DFT results

With SCAN, we obtain for alpha-boron oxide (initialized in the P31 phase) a relative total energy (P3121 phase taken as zero) of -0.12 meV atom⁻¹. Calculations on rutile-type zirconia with TPSS (remark: doubtful: it includes the strain energy of another functional's geometry) yield a relative total energy (P3121 phase taken as zero) of -240.4 meV atom⁻¹.